amorphous In-Ga-Zn-O (In:Ga:Zn = 1:3:6), O atom (bonded to 2 In and 2 Zn; 3.87 Å from the defect) at an O vacancy (charge +2; the missing O was bonded to 3 In and 1 Zn; nearest metals Zn at 2.4 Å, In at 2.4 Å, In at 2.5 Å, In at 2.7 Å and In at 2.9 Å) by HSE06 on r²SCAN geometries (remark: such values missed their lab check; a learned potential made the glass; includes a lasting rearrangement of the glass) → ¹⁷O quadrupole coupling constant (C_Q) -3.03 MHz
bilayer of GaSe-type Ga2SeTe (Se-Ga-Ga-Te from the bottom) on SnSe2 in AbC BaaB stacking, stacking notation starts at the bottom, capitals mark anions, common in-plane lattice imposed on the layers by HSE06 on r²SCAN+rVV10 geometries (remark: not checked against measurements) → VB edge position at Γ relative to E_vac on the upper side -5.368 eV, contribution of layer 1 from the bottom to the valence band maximum 0.00 %, contribution of layer 2 from the bottom to the valence band maximum 100 %, E_CBM(M) − E_vac (top side) -4.826 eV, wavefunction weight on layer 1 from the bottom at the conduction band edge E_c 99 %, wavefunction weight on layer 2 from the bottom at the conduction band edge E_c 1 %
SiH₃N(CH₃)₂* on Co/Si-terminated CoSi₂(110) by RPBE//rev-vdW-DF2 (remark: the same calculation in rev-vdW-DF2 missed its lab check; an adsorbed state has a lower form, perhaps behind a barrier) → adsorption energy E_ads (negative = bound) 0.11 eV, reaction energy of formation from gaseous CH₄, NH₃, SiH₄ and H₂ 2.24 eV
CH3C(CH2)NH2 adsorbed on Al-terminated NiAl(100) by rev-vdW-DF2 → ΔE_ZPE upon adsorption 0.03 eV, net Bader charge of the adsorbate -1.49 e, adsorbate-induced work function change, one adsorbate per 1.0 nm² -0.52 eV, highest harmonic wavenumber of the adsorbate 3320 1/cm